DFT results

| Crystal | System | Functional | Remark | Result |
|---|---|---|---|---|
| gaseous SiHMe2 | name: hydridodimethylsilicon | PBE0-D3(BJ)//ωB97X-D3(BJ) | not checked against measurements | vertical IP 7.73 eV; adiabatic ionization energy (AIE) 6.77 eV; electron affinity (vertical) 0.24 eV; VDE (anion) 1.33 eV |
| gaseous ZnCl(dmp) | name: chloro(3-dimethylaminopropyl)zinc | ωB97M-V//ωB97X-D3(BJ) | not checked against measurements | vertical IP 8.77 eV; adiabatic ionization energy (AIE) 7.97 eV |